{"compound": "(001) PtCaGe surface", "space_group": "No. 198", "system": "6.4 Å film", "method": "DFT-PBEsol", "calculated electronic band gap [eV]": 0.00}
{"compound": "AlInBSb3", "space_group": "No. 44", "method": "HISS", "remark": "doubtful", "calculated electronic band gap [eV]": 0.44}
{"compound": "MgYPd2", "space_group": "P4/mmm", "system": "(110) surface, 4.8 Å film", "method": "hybrid DFT (HSE06)", "calculated electronic band gap [eV]": 0.00}
{"compound": "Ca3Mg2Ga", "space_group": "Cmmm", "system": "(010) surface, 16.1 Å film", "method": "hybrid DFT (HSE06)", "calculated electronic band gap [eV]": 0.00}